According to DFT-r2SCAN, Mn substituting for Si at the Σ5 (210)[001] symmetric tilt grain boundary in fluorite NiSi2 (most stable site, one solute atom per 1.30 nm²) has a nearest Ni neighbour distance from the Mn solute of 2.48 angstrom, a nearest Si neighbour distance from the Mn solute of 2.48 angstrom, a net Bader charge of the Mn solute of 0.73 e, a Hirshfeld magnetic moment of the Mn solute of 3.67 μ_B and a Voronoi polyhedral volume of the Mn solute atom of 14.7 Å^3.